Calculated properties

crystal  space group  functional  E_form [eV atom⁻¹]
CsRb2Ag3Bi2  R-3m  HSE06  -0.34